Calculated properties

formula & case & functional & remark & perpendicular kinetic energy E$_⊥$ of Cu at 112.27 fs [eV] & perpendicular kinetic energy E$_⊥$ of Cu at 135.15 fs [eV] & perpendicular kinetic energy E$_⊥$ of Cu at 167.84 fs [eV] \\
\hline
initially bare Cu(111), then modified (added F: 9.1 per nm²) & recoil ejection of Cu from the surface, kick along the outward normal to the Cu atom, which has 9 Cu-Cu and 2 Cu-F bonds to the surface and lies 1.33 Å below the highest atom, 0.66 nm² cell at 0 K, one trajectory after a recoil of 5.908 eV & r²SCAN molecular dynamics & may be off, as the trajectory didn't conserve energy well & 1.52 & 1.08 & 0.71 \\